Task: estimate the PBEsol result for site-exchange disorder in Al₂Ti (Cmmm, no. 65) (Bragg–Williams order parameter 0.74, with 1 for perfect order and 0 for complete disorder, initialized ferromagnetically) (remark: relaxed without spin).
Answer: smallest nearest-neighbour separation between titanium atoms 2.67 Å, smallest separation between any titanium atom and its nearest aluminum neighbour 2.67 Å and smallest nearest-neighbour separation between aluminum atoms 2.67 Å